DFT results

amorphous InGaZnO4 of low density (5.53 g/cm³), Ga atom (bonded to 4 O; 2.88 Å from the defect) at an O vacancy holding one H (charge +1; as H on metal; the missing O was bonded to 2 In and 1 Ga; nearest metals In at 2.1 Å, In at 2.2 Å, Ga at 2.9 Å, Zn at 3.8 Å and Zn at 4.1 Å) by DFT-r2SCAN (remark: such values missed their lab check; a learned potential made the glass) → ⁷¹Ga quadrupolar coupling constant C_Q 28.8 MHz, electric field gradient asymmetry parameter 0.24